DFT results

Li3Cu2O4 [C2/m]; DFT-r2SCAN; mass per unit volume 4.04 g/cm^3; decomposition energy (negative if stable) 5 meV per atom; cohesive energy per atom 4.08 eV per atom
CsCr2F6 [Imma]; DFT-r2SCAN; net magnetic moment μ 0.8 μB per atom
MnAs [Pnma]; DFT-PBE; maximum on-site magnetic moment 1.87 μB; magnetization 0.74 T; Fermi-level spin polarization magnitude 20 %; energetic preference for ferromagnetism over the lowest-lying alternative ordering 15 meV per magnetic atom; vs lab value: MnAs (NiAs type, P63/mmc): ordered moment 3.5 μB (powder, for Mn, 130 K, magnetic form factor extrapolated to zero scattering vector, neutron diffraction); MnAs (hexagonal, P63/mmc): saturation magnetisation 0.842 T
Cu3VTe4 [P-43m]; DFT-PBE; net magnetic moment μ 0.0 μB per atom
LaCd2 [P6/mmm]; DFT-PBE; net magnetic moment μ 0.0 μB per atom
Rb2BiCuCl6 [I4/m]; HSEsol; calculated electronic band gap 2.3 eV
PdInGa [P4/nmm]; DFT-r2SCAN; compression modulus 99 GPa
Co2Ni2Zn [I4/mmm]; DFT-PBEsol; net magnetic moment μ 0.0 μB per atom
TlV2O5 [Pmmn]; DFT-r2SCAN; maximum on-site magnetic moment 0.37 μB; magnetization 0.00 T; energetic preference for ferromagnetism over the lowest-lying alternative ordering -6 meV per magnetic atom
Ba2BeO3 [Cmc21]; DFT-HSE06; calculated lowest direct bandgap 3.62 eV
Y6Ni2In [Immm]; DFT-r2SCAN; net magnetic moment μ 0.0 μB per atom
KAg3F3 [C2/m]; DFT-HSE06; calculated electronic band gap 0.0 eV
SrCa2N2 [P-3m1]; DFT-PBEsol; V/N 18 Å^3/atom
Tl3NbO4 [Imm2]; r2SCAN+rVV10; net magnetic moment μ 0.0 μB per atom
FeGa2F9 [P-3m1]; r2SCAN+U; V/N 14 Å^3/atom
BiNiO3 [R3]; r2SCAN+U; net magnetic moment μ 0.0 μB per atom
CsAlI4 [I-4]; G0W0 with the Bethe-Salpeter equation (from r2SCAN) (remark: estimated for the indirect exciton, with the direct one at 4.92 eV); calculated G0W0+BSE optical gap 4.76 eV
CrV(PO4)2F2 [P-1]; r2SCAN+U; mass per unit volume 3.36 g/cm^3; decomposition energy (negative if stable) 49 meV per atom
GdYCu4 [Imm2]; DFT-r2SCAN; mass per unit volume 7.79 g/cm^3; decomposition energy (negative if stable) 0 meV per atom; cohesive energy per atom 4.18 eV per atom; total density of states (TDOS) at EF 0.62 per eV per atom
TiW4C5 [R3m]; DFT-r2SCAN; elastic shear modulus 271 GPa; Young's modulus 654 GPa
anti-Ruddlesden-Popper Ba4Sb2O [I4/mmm]; DFT-HSE06; net magnetic moment μ 0.0 μB per atom
K4Ra2SnAs4 [Pna21]; r2SCAN+rVV10; E_f -0.8 eV per atom
YCu3O6 [C2/m], element: Li; DFT-r2SCAN; avg. E_bind of interstitial Li 3.62 eV per atom; average open-circuit voltage (OCV) for Li insertion 3.62 V; volume expansion upon Li insertion 1.7 %; number of Li atoms inserted per formula unit 1; decomposition energy after filling with lithium (negative if stable) 121 meV per atom
MnIrP [Pnma]; DFT-r2SCAN; maximum on-site magnetic moment 3.66 μB; magnetization 1.01 T; Fermi-level spin polarization magnitude 2 %